Calculated properties

Crystal	System	Method	Remark	NQCC C_Q for ¹⁷O [MHz]
a-InGaZnO$_4$ (low density, 4.75 g/cc)	O atom (bonded to 2 In and 2 Zn at 2.10 to 2.37 Å), defect-free, quenched sample 2	HSE06 on r²SCAN geometries	such values missed their lab check; a learned potential made the glass	-2.15